crystal & case & method & Eckart tunneling factor at the highest transition state (100 °C) & Eckart tunneling factor at the highest transition state (200 °C) & Eckart tunneling factor at the highest transition state (300 °C) & Eckart tunneling factor at the highest transition state (400 °C) \\
\hline
gas-phase conversion of Hf(CH$_3$O)$_4$ to Hf(CH$_3$O)$_3$(CH$_3$S) via protonolysis by CH$_3$SH with release of CH$_3$OH & - & ωB97M-V//ωB97X-D3(BJ) & 1 & 1 & 1 & 1 \\
the gas-phase silylation ReCl5 + SiH4 → Re(SiH3)Cl4 + HCl & - & ωB97M-V//ωB97X-D3(BJ) & 1.5 & 1.3 & 1.2 & 1.1 \\
vapor-phase ligand metathesis of CoCl$_2$ with SiH$_2$Cl$_2$ giving CoHCl and SiHCl$_3$ & - & ωB97M-V//ωB97X-D3(BJ) & 1 & 1 & 1 & 1 \\
gas-phase addition of BCl$_3$ to Ta((CH$_3$)$_3$CN)(N(CH$_3$)$_2$)3 giving Ta(BCl$_2$NC(CH$_3$)$_3$)(N(CH$_3$)$_2$)3Cl & - & ωB97M-V//ωB97X-D3(BJ) & 1 & 1 & 1 & 1 \\
the gas-phase ligand exchange Cu(dmap)2 + AlH(CH3)2 → CuH(dmap) + Al(dmap)(CH3)2 & dmap: 1-dimethylamino-2-propoxide & ωB97M-V//ωB97X-D3(BJ) & 1 & 1 & 1 & 1 \\
gas-phase ligand transfer Pt(acac)2 + BCl$_3$ -> Pt(acac)Cl + BCl$_2$OC(CH$_3$)(CHC(CH$_3$)(O)) & acac: acetylacetonate & ωB97M-V//ωB97X-D3(BJ) & 1 & 1 & 1 & 1 \\
gas-phase protolysis TaH3Cp2 + CH3SH → TaH2(CH3S)Cp2 + H2 & - & ωB97M-V//ωB97X-D3(BJ) & 1.1 & 1 & 1 & 1 \\
gas-phase protolysis Pt(MeCp)(CH3)3 + (CH3)3CNH2 → Pt((CH3)3CNH)(MeCp)(CH3)2 + CH4 & - & ωB97M-V//ωB97X-D3(BJ) & 6.4 & 2.7 & 1.9 & 1.6 \\
the gas-phase protolysis Al(CH3CH(CH3)O)(CH3)2 + CH3CH2OH → Al(CH3CH2O)(CH3)2 + CH3CH(CH3)OH & - & ωB97M-V//ωB97X-D3(BJ) & 1 & 1 & 1 & 1 \\
the gas-phase protolysis WH(CH3O)Cp2 + CH3OH → W(CH3O)2Cp2 + H2 & - & ωB97M-V//ωB97X-D3(BJ) & 4 & 2.1 & 1.6 & 1.4 \\
vapor-phase ligand metathesis of Mo(CH$_3$)$_3$F$_3$ with Al(CH$_3$)$_3$ giving Mo(CH$_3$)$_4$F$_2$ and Al(CH$_3$)$_2$F & - & ωB97M-V//ωB97X-D3(BJ) & 1 & 1 & 1 & 1 \\
the gas-phase protolysis SiHI2OCH3 + CH3OH → SiI2(OCH3)2 + H2 & - & ωB97M-V//ωB97X-D3(BJ) & 5.1 & 2.5 & 1.8 & 1.5 \\
gas-phase oxidative addition Pt(acac)2 + CH3CH2I → Pt(C2H5)(acac)2I & acac: acetylacetonate & ωB97M-V//ωB97X-D3(BJ) & 1.1 & 1 & 1 & 1 \\
the gas-phase abstraction Nb(CH3)3Cl2 + Cl → Nb(CH2)(CH3)2Cl2 + HCl & - & ωB97M-V//ωB97X-D3(BJ) & 1 & 1 & 1 & 1 \\